formula	space group	method	formation energy [eV/atom]
h-YMnO<sub>3</sub>	P6<sub>3</sub>cm, No. 185	r2SCANh	-3.05